LiCuN in Pmn21, orthorhombic by SevenNet-0 (machine-learned potential) (remark: doubtful: it relaxed to a cell whose proportions differ from the given one's by over 8%) → bulk modulus 92 GPa
ZrSnSe4 in P2/m, monoclinic, in the unit cell of ZrTiSe4 by rev-vdW-DF2 → calculated VBM–CBM gap 0.0 eV
ZnZr3C2 in P63/mmc, hexagonal by PBEsol → volume per atom 15 A^3/atom
Ta3V2CN4 in P3m1, trigonal by SG4 → volume per atom 10 A^3/atom